Simulation summary

[PBEsol] orthorhombic Al2As2InSb (No. 44), (100)-oriented surface, 10.5 Å thick film: IP = 4.92 eV
[PBE+D4] MgSiO3 (C2/m), (100) surface, 6.3 Å film: IP = 7.71 eV
[r²SCAN+D3(BJ)] beta-gallium(II) sulfide (No. 194), 2D sheet, number of layers: 3: IP = 6.07 eV; vs experiment: GaS (P63/mmc): ionisation energy = 6.5 eV
[r²SCAN] In2CO (R3m), (11-20) surface, 9.2 Å film: IP = 4.76 eV
[PBE0@PBE] rhombohedral Sb2Se2Te (No. 160), 2D sheet, number of layers: 3 (remark: doubtful): IP = 5.65 eV
[MS2] MoSeTe (P63mc), sheet, 1 layer (remark: doubtful): IP = 5.66 eV
[PBE] Mg2CdZn2S5 (R3m), (11-20) surface, 5.9 Å film: IP = 6.02 eV
[r²SCAN] InAl2GaAs3Sb (Cm), (010) surface, 10.4 Å film: IP = 5.25 eV
[HSE06@PBE] orthorhombic AlIn2P3 (No. 44), (010)-oriented surface, 18.2 Å thick film: IP = 5.70 eV
[LDA] pyrite-type osmium disulfide (No. 205), (001)-oriented surface, 11.3 Å thick film: IP = 5.21 eV
[PBEsol] Al2O3 (R-3), (11-20) surface, 9.6 Å film: IP = 7.34 eV
[PBEsol] monoclinic hafnium oxide (No. 14), (001)-oriented surface, 5.3 Å thick film (remark: doubtful: a label or description may not fit the structure that was computed): IP = 7.13 eV